Computed values

## low-density amorphous InGaZnO₄ (5.24 g/cm³), Zn atom (bonded to 5 O; 3.04 Å from the defect) at interstitial H (charge +1; as a hydroxyl; nearest metals Ga at 2.4 Å, Zn at 2.5 Å, In at 2.9 Å, Zn at 2.9 Å and Zn at 3.0 Å)
LAK on r2SCAN geometries results
remark: such values missed their lab check; a learned potential made the glass; includes a lasting rearrangement of the glass
nuclear quadrupole coupling constant C_Q of ⁶⁷Zn: -20.6 MHz

## non-crystalline In–Ga–Zn oxide with [In]:[Ga]:[Zn] = 1:1:2, Zn atom (bonded to 4 O; 2.34 Å from the defect) at interstitial H (charge -1; as a hydroxyl; nearest metals Zn at 2.3 Å, In at 2.5 Å, In at 2.8 Å, Zn at 2.8 Å and Ga at 3.1 Å)
HSE06 on r2SCAN geometries results
remark: such values missed their lab check; a learned potential made the glass; it may ionize in a larger cell; metals trap two of the electrons, and in HSE06 such forms are almost never as stable as charge +1; includes a lasting rearrangement of the glass
nuclear quadrupole coupling constant C_Q of ⁶⁷Zn: -8.0 MHz